First-principles data

HSE06 gives Al2STe2 in Imm2 (on the lattice of Ga2STe2) a calculated VBM–CBM gap of 3.3 eV.

r²SCAN predicts that K2LuInO4 in P2/m has a calculated VBM–CBM gap of 3.0 eV.